Calculated properties

- Cd2GaTaN4 in I-4: DFT-r2SCAN computed band-gap energy 1.74 eV
- Ag7BiC32N24 in Cm: DFT-HSE06 computed band-gap energy 1.51 eV
- CuMg12BS14 in P1: r2SCANh computed band-gap energy 3.03 eV
- HgMo2Te4 in R-3m: HSE06+D3 computed band-gap energy 1.03 eV
- Mn3Pt7Au2 in C2221: DFT-r2SCAN computed band-gap energy 0.00 eV
- BiW2S4Cl2F in P1: DFT-HSE06 computed band-gap energy 1.97 eV
- LiTl11Sr12Br24Cl12 in Cm: DFT-HSE06 computed band-gap energy 4.64 eV
- Fe13Si3 in Pm-3m: DFT-r2SCAN computed band-gap energy 0.00 eV
- Gd2GaAlO6 in P21/c: DFT-HSE06 computed band-gap energy 6.82 eV
- Cs2PtTe2S in P1: DFT-HSE06 computed band-gap energy 1.84 eV
- CsTi18B18O6N6 in P-62m: r2SCAN+rVV10 computed band-gap energy 0.00 eV
- Li3CuO2 in P42/mcm: DFT-HSE06 computed band-gap energy 3.13 eV
- Cs2LuYSi2S8 in C2: DFT-r2SCAN computed band-gap energy 2.90 eV
- Cs2NiO4 in Pnma: DFT-HSE06 computed band-gap energy 2.57 eV
- LiNb2O3(OH) in P21/m: DFT-r2SCAN computed band-gap energy 1.63 eV
- Mg10Ni3O16 in Pmmn: DFT-HSE06 computed band-gap energy 2.82 eV